HfZrGe2O8 (space group I-4) was studied in GGA-PBE, where its calculated energy band gap equals 4.1 eV.
In2PAs (space group Pm) (+1% biaxial strain in (001), no Poisson relaxation) was studied in GGA-PBE (remark: doubtful: so small a gap may close between the k-points), where its calculated energy band gap equals 0.0 eV.